Computed values

LaAg₂GaSn in P4/nmm was studied in DFT (r2SCAN), where its Fermi-level DOS projected onto Sn 5p orbitals (per eV per Sn atom) equals 0.39.
Within DFT (r2SCAN), Sr₂Rh₂Cu in Immm is found to have a Fermi-level DOS projected onto Sr 4d orbitals (per eV per Sr atom) of 0.28, a Fermi-level DOS projected onto Rh 4d orbitals (per eV per Rh atom) of 0.51 and a Fermi-level DOS projected onto Cu 3d orbitals (per eV per Cu atom) of 0.17.
Within DFT (r2SCAN), Zr₄Zn₃ in P6/mmm is found to have a Fermi-level DOS projected onto Zr 4d orbitals (per eV per Zr atom) of 1.11 and a Fermi-level DOS projected onto Zn 3d orbitals (per eV per Zn atom) of 0.018.
Cs2PdAt6 in Fm-3m was studied in r2SCAN+rVV10, where its Fermi-level DOS projected onto Pd 4d orbitals (per eV per Pd atom) equals 0.15 and its Fermi-level DOS projected onto At 6p orbitals (per eV per At atom) equals 0.47.
LaAu2ZnGe in I-4m2 was studied in DFT (r2SCAN), where its Fermi-level DOS projected onto La 5d orbitals (per eV per La atom) equals 0.79, its Fermi-level DOS projected onto La 4f orbitals (per eV per La atom) equals 0.11, its Fermi-level DOS projected onto Au 5d orbitals (per eV per Au atom) equals 0.083, its Fermi-level DOS projected onto Zn 3d orbitals (per eV per Zn atom) equals 0.008, its Fermi-level DOS projected onto Ge 4s orbitals (per eV per Ge atom) equals 0.037 and its Fermi-level DOS projected onto Ge 4p orbitals (per eV per Ge atom) equals 0.33.
Within DFT (r2SCAN), Sr₂AuGa₃ in P-6m2 is found to have a Fermi-level DOS projected onto Sr 4d orbitals (per eV per Sr atom) of 0.56, a Fermi-level DOS projected onto Au 5d orbitals (per eV per Au atom) of 0.15, a Fermi-level DOS projected onto Ga 4s orbitals (per eV per Ga atom) of 0.018 and a Fermi-level DOS projected onto Ga 4p orbitals (per eV per Ga atom) of 0.74.
Ca₃Pt₄Ga₇ in C2/m was studied in DFT (r2SCAN), where its Fermi-level DOS projected onto Ca 3d orbitals (per eV per Ca atom) equals 0.26, its Fermi-level DOS projected onto Pt 5d orbitals (per eV per Pt atom) equals 0.21, its Fermi-level DOS projected onto Ga 4s orbitals (per eV per Ga atom) equals 0.054 and its Fermi-level DOS projected onto Ga 4p orbitals (per eV per Ga atom) equals 0.33.
TaAgAu₂ in P4/mmm was studied in DFT (r2SCAN), where its Fermi-level DOS projected onto Ta 5d orbitals (per eV per Ta atom) equals 1.17, its Fermi-level DOS projected onto Ag 4d orbitals (per eV per Ag atom) equals 0.049 and its Fermi-level DOS projected onto Au 5d orbitals (per eV per Au atom) equals 0.15.
Sc3Rh in Pnma was studied in DFT (r2SCAN), where its Fermi-level DOS projected onto Sc 3d orbitals (per eV per Sc atom) equals 0.82 and its Fermi-level DOS projected onto Rh 4d orbitals (per eV per Rh atom) equals 0.20.
Pd₄AuGa in Cmmm was studied in DFT (r2SCAN), where its Fermi-level DOS projected onto Pd 4d orbitals (per eV per Pd atom) equals 0.35, its Fermi-level DOS projected onto Au 5d orbitals (per eV per Au atom) equals 0.15, its Fermi-level DOS projected onto Ga 4s orbitals (per eV per Ga atom) equals 0.11 and its Fermi-level DOS projected onto Ga 4p orbitals (per eV per Ga atom) equals 0.18.
Sr₂ZnGe₃ in P6₃/mmc was studied in DFT (r2SCAN), where its Fermi-level DOS projected onto Sr 4d orbitals (per eV per Sr atom) equals 0.067, its Fermi-level DOS projected onto Zn 3d orbitals (per eV per Zn atom) equals 0.006, its Fermi-level DOS projected onto Ge 4s orbitals (per eV per Ge atom) equals 0.020 and its Fermi-level DOS projected onto Ge 4p orbitals (per eV per Ge atom) equals 0.11.
CaLaNiPd in Amm2 was studied in DFT (r2SCAN), where its Fermi-level DOS projected onto Ca 3d orbitals (per eV per Ca atom) equals 0.32, its Fermi-level DOS projected onto La 5d orbitals (per eV per La atom) equals 0.78, its Fermi-level DOS projected onto La 4f orbitals (per eV per La atom) equals 0.075, its Fermi-level DOS projected onto Ni 3d orbitals (per eV per Ni atom) equals 0.29 and its Fermi-level DOS projected onto Pd 4d orbitals (per eV per Pd atom) equals 0.095.
Pd5In in C2/m was studied in DFT (r2SCAN), where its Fermi-level DOS projected onto Pd 4d orbitals (per eV per Pd atom) equals 0.72, its Fermi-level DOS projected onto In 5s orbitals (per eV per In atom) equals 0.084 and its Fermi-level DOS projected onto In 5p orbitals (per eV per In atom) equals 0.18.
Within DFT (r2SCAN), Ti₄SnC₂Bi in P-6m2 is found to have a Fermi-level DOS projected onto Ti 3d orbitals (per eV per Ti atom) of 0.92, a Fermi-level DOS projected onto Sn 5s orbitals (per eV per Sn atom) of 0.036, a Fermi-level DOS projected onto Sn 5p orbitals (per eV per Sn atom) of 0.27, a Fermi-level DOS projected onto C 2p orbitals (per eV per C atom) of 0.056, a Fermi-level DOS projected onto Bi 6s orbitals (per eV per Bi atom) of 0.038 and a Fermi-level DOS projected onto Bi 6p orbitals (per eV per Bi atom) of 0.34.
Within DFT (r2SCAN), La5Rh2Pt2 in Cmce is found to have a Fermi-level DOS projected onto La 5d orbitals (per eV per La atom) of 0.60, a Fermi-level DOS projected onto La 4f orbitals (per eV per La atom) of 0.066, a Fermi-level DOS projected onto Rh 4d orbitals (per eV per Rh atom) of 0.13 and a Fermi-level DOS projected onto Pt 5d orbitals (per eV per Pt atom) of 0.090.
Within DFT (r2SCAN), MnCuAu₂ in I4/mmm is found to have a Fermi-level DOS projected onto Mn 3d orbitals (per eV per Mn atom) of 0.30, a Fermi-level DOS projected onto Cu 3d orbitals (per eV per Cu atom) of 0.069 and a Fermi-level DOS projected onto Au 5d orbitals (per eV per Au atom) of 0.073.
La₄IrGe in P2₁/m was studied in DFT (r2SCAN), where its Fermi-level DOS projected onto La 5d orbitals (per eV per La atom) equals 0.90, its Fermi-level DOS projected onto La 4f orbitals (per eV per La atom) equals 0.094, its Fermi-level DOS projected onto Ir 5d orbitals (per eV per Ir atom) equals 0.22, its Fermi-level DOS projected onto Ge 4s orbitals (per eV per Ge atom) equals 0.018 and its Fermi-level DOS projected onto Ge 4p orbitals (per eV per Ge atom) equals 0.28.
Within DFT (r2SCAN), ZrPd₁₅In₄ in P4/mmm is found to have a Fermi-level DOS projected onto Zr 4d orbitals (per eV per Zr atom) of 0.36, a Fermi-level DOS projected onto Pd 4d orbitals (per eV per Pd atom) of 0.57, a Fermi-level DOS projected onto In 5s orbitals (per eV per In atom) of 0.16 and a Fermi-level DOS projected onto In 5p orbitals (per eV per In atom) of 0.15.
Within DFT (r2SCAN), TiV₂P in Cmcm is found to have a Fermi-level DOS projected onto Ti 3d orbitals (per eV per Ti atom) of 0.51, a Fermi-level DOS projected onto V 3d orbitals (per eV per V atom) of 0.71 and a Fermi-level DOS projected onto P 3p orbitals (per eV per P atom) of 0.031.
Within DFT (r2SCAN), La₂Ag₃In₅ in Cmc2₁ is found to have a Fermi-level DOS projected onto La 5d orbitals (per eV per La atom) of 0.77, a Fermi-level DOS projected onto La 4f orbitals (per eV per La atom) of 0.090, a Fermi-level DOS projected onto Ag 4d orbitals (per eV per Ag atom) of 0.055, a Fermi-level DOS projected onto In 5s orbitals (per eV per In atom) of 0.051 and a Fermi-level DOS projected onto In 5p orbitals (per eV per In atom) of 0.33.
Hf₂NiPt₉ in P4/mmm was studied in DFT (r2SCAN), where its Fermi-level DOS projected onto Hf 5d orbitals (per eV per Hf atom) equals 0.20, its Fermi-level DOS projected onto Ni 3d orbitals (per eV per Ni atom) equals 0.97 and its Fermi-level DOS projected onto Pt 5d orbitals (per eV per Pt atom) equals 0.62.
Ta₃Cu in Cmmm was studied in DFT (r2SCAN), where its Fermi-level DOS projected onto Ta 5d orbitals (per eV per Ta atom) equals 0.87 and its Fermi-level DOS projected onto Cu 3d orbitals (per eV per Cu atom) equals 0.13.
Within DFT (r2SCAN), ScInAl in P-6m2 is found to have a Fermi-level DOS projected onto Sc 3d orbitals (per eV per Sc atom) of 0.69, a Fermi-level DOS projected onto In 5s orbitals (per eV per In atom) of 0.032, a Fermi-level DOS projected onto In 5p orbitals (per eV per In atom) of 0.16 and a Fermi-level DOS projected onto Al 3p orbitals (per eV per Al atom) of 0.19.
Within DFT (r2SCAN), La₄Mg₃Fe₂ in P2/m is found to have a Fermi-level DOS projected onto La 5d orbitals (per eV per La atom) of 1.04, a Fermi-level DOS projected onto La 4f orbitals (per eV per La atom) of 0.11 and a Fermi-level DOS projected onto Fe 3d orbitals (per eV per Fe atom) of 0.47.
Rb2Au2UTe4 in C2/m was studied in r2SCAN+rVV10, where its Fermi-level DOS projected onto Au 5d orbitals (per eV per Au atom) equals 0.025, its Fermi-level DOS projected onto U 6d orbitals (per eV per U atom) equals 0.083, its Fermi-level DOS projected onto U 5f orbitals (per eV per U atom) equals 1.77, its Fermi-level DOS projected onto Te 5s orbitals (per eV per Te atom) equals 0.003 and its Fermi-level DOS projected onto Te 5p orbitals (per eV per Te atom) equals 0.11.
Ba₂Zn₃Al₅ in Ibam was studied in DFT (r2SCAN), where its Fermi-level DOS projected onto Ba 5d orbitals (per eV per Ba atom) equals 0.60, its Fermi-level DOS projected onto Zn 3d orbitals (per eV per Zn atom) equals 0.013 and its Fermi-level DOS projected onto Al 3p orbitals (per eV per Al atom) equals 0.40.
ScCoZn in Pnma was studied in DFT (r2SCAN), where its Fermi-level DOS projected onto Sc 3d orbitals (per eV per Sc atom) equals 0.54, its Fermi-level DOS projected onto Co 3d orbitals (per eV per Co atom) equals 0.57 and its Fermi-level DOS projected onto Zn 3d orbitals (per eV per Zn atom) equals 0.011.
Within DFT (r2SCAN), TaMo₆ in R-3 is found to have a Fermi-level DOS projected onto Ta 5d orbitals (per eV per Ta atom) of 0.29 and a Fermi-level DOS projected onto Mo 4d orbitals (per eV per Mo atom) of 0.44.
Mg₃Ir₂Al in Fd-3m was studied in DFT (r2SCAN), where its Fermi-level DOS projected onto Ir 5d orbitals (per eV per Ir atom) equals 0.29 and its Fermi-level DOS projected onto Al 3p orbitals (per eV per Al atom) equals 0.27.
Ag₂Zn₃Al₇ in P2/m was studied in DFT (r2SCAN), where its Fermi-level DOS projected onto Ag 4d orbitals (per eV per Ag atom) equals 0.053, its Fermi-level DOS projected onto Zn 3d orbitals (per eV per Zn atom) equals 0.011 and its Fermi-level DOS projected onto Al 3p orbitals (per eV per Al atom) equals 0.29.
Within r2SCAN+rVV10, In2Sn2S3 in C2/c is found to have a Fermi-level DOS projected onto In 5s orbitals (per eV per In atom) of 0.008, a Fermi-level DOS projected onto In 5p orbitals (per eV per In atom) of 0.037, a Fermi-level DOS projected onto Sn 5s orbitals (per eV per Sn atom) of 0.005, a Fermi-level DOS projected onto Sn 5p orbitals (per eV per Sn atom) of 0.027 and a Fermi-level DOS projected onto S 3p orbitals (per eV per S atom) of 0.007.
TaNb₆In in Pm-3 was studied in DFT (r2SCAN), where its Fermi-level DOS projected onto Ta 5d orbitals (per eV per Ta atom) equals 0.62, its Fermi-level DOS projected onto Nb 4d orbitals (per eV per Nb atom) equals 0.75, its Fermi-level DOS projected onto In 5s orbitals (per eV per In atom) equals 0.014 and its Fermi-level DOS projected onto In 5p orbitals (per eV per In atom) equals 0.12.